Computed values

Within DFT-PBEsol, R-Nb2O5 (C2/m) (-1% uniaxial strain along [010]) is found to have a strain energy E_s of 1.015 meV/atom and a longitudinal stress in uniaxial tension (+) or compression (−) of -2.280 GPa.
RbNaMg2As2 (P4mm) was studied in PBEsol+D3(BJ), where its V/N equals 24.8 Å^3/atom.